Task: estimate the DFT-r2SCAN result for SrPdSi2 [Cmcm].
Answer: interband imaginary permittivity ε″ at 3 eV 9.4 and interband imaginary permittivity ε″ at 5 eV 6.4

Task: estimate the r²SCAN+rVV10 result for the 121Sb Mössbauer spectrum of Sr2GaSbTe5 [Cmc21].
Answer: δ(Sb) relative to InSb -6.56 mm/s, Sb quadrupole coupling constant 2.81 mm/s, electric field gradient Vzz at Sb -6.40 ×10²¹ V/m² and ηQ(Sb) 0.17